Computed values

P4mm BaTiO3(110) on Fd-3m Si(110), fit 2 by r²SCAN+rVV10 with HSE06 band edges => valence offset (film less substrate) -2.86 eV, conduction offset (film less substrate) -0.696 eV